Calculated properties

Compound  Symmetry  Case  Theory  Volume per atom [Å^3/atom]
orthorhombic CuGdO₂  Ibam  -  PBE+U  14.1
Sn2STe  P4/mmm  at 0.5 GPa  DFT-PBE  29.0
orthorhombic NbO₄Ti  Cmmm  -0.75% [100] uniaxial strain  DFT-PBEsol  11.0
trigonal Hf₃S₅Te₅Zr₂  P3m1  -  r2SCAN+D3(BJ)  26.4